r2SCAN meta-GGA gives BaEuGeSi3Zn4 (Amm2, No. 38) ((1,1) superlattice) a spin polarisation in the vicinity of the Fermi level of 58.28 % and a largest local magnetic moment (spin contribution) of 6.897 μ_B.
r2SCAN+rVV10 gives a two-dimensional (2D) nanosheet of Ga2Mn2Se5 (bilayer, 180° twist, Se above subsurface Se) (remark: doubtful) a spin polarisation in the vicinity of the Fermi level of 73.55 %.
GGA-PBEsol gives Fe3Hf2MnZr2 (P4/mmm, No. 123) ((4,4) superlattice) a spin polarisation in the vicinity of the Fermi level of -4.22 %.
GGA-PBEsol predicts that CoRh3 (Pm-3m, No. 221) has a spin polarisation in the vicinity of the Fermi level of -0.04 % and a largest local magnetic moment (spin contribution) of 1.779 μ_B.
r2SCAN+D3(BJ) gives Br3Cl3HfTi (P31m, No. 157) ((1,1) superlattice) (remark: doubtful: the k-mesh, or the interpolation on it, may be too coarse) a spin polarisation in the vicinity of the Fermi level of 68.84 % and a largest local magnetic moment (spin contribution) of 0.602 μ_B.
SOGGA11 predicts that AgAsEu (P63/mmc, No. 194) has a spin polarisation in the vicinity of the Fermi level of 97.29 % and a largest local magnetic moment (spin contribution) of 6.539 μ_B.
r2SCAN+D3(BJ) predicts that HfTiI5Br (Amm2) (2 + 2 superlattice) (remark: doubtful: the k-mesh, or the interpolation on it, may be too coarse) has a spin polarisation in the vicinity of the Fermi level of 56.27 % and a largest local magnetic moment (spin contribution) of 0.485 μ_B.
GGA-PBEsol gives Co4IrNi (C2, No. 5) a spin polarisation in the vicinity of the Fermi level of -25.89 % and a largest local magnetic moment (spin contribution) of 1.665 μ_B.